Calculated properties

1. rubidium lead fluoride (No. 63): r2SCAN+rVV10 magnetic moment 0.00 Bohr magnetons per atom